Calculations on the orthorhombic Au1 Cu2 Zn1 (110) surface (Pmmm, No. 47) (17.4 Å slab) with r2SCAN yield a calculated band-gap energy of 0.00 eV. With BEEF-vdW, we obtain for Pt6Cu5As (Immm) a calculated band-gap energy of 0.00 eV. Calculations on the tetragonal As4 Bi1 La5 (110) surface (I4/mmm, No. 139) (9.3 Å slab) with HSE12s (remark: doubtful: the gap is so narrow that the bands may be crossed or inverted) yield a calculated band-gap energy of 0.06 eV. Calculations on a two-dimensional structure of monoclinic Sb6 Se2 Te7 (Cm, No. 8) (2L) with r2SCAN+D3(BJ) yield a calculated band-gap energy of 0.58 eV. Calculations on rhombohedral Cd1 Hg3 Mg1 S5 (R3m, No. 160) with HSE06 yield a calculated band-gap energy of 1.10 eV. With EV93, we obtain for the (11-20) surface of MgCd4S5 (R3m) (8.2 Å film) a calculated band-gap energy of 2.34 eV. Calculations on the (100) surface of Hf2IrSi2 (Immm) (7.5 Å film) with HSE06 yield a calculated band-gap energy of 0.00 eV. Calculations on Ca3SeC3 (P-6m2) with WC yield a calculated band-gap energy of 1.12 eV.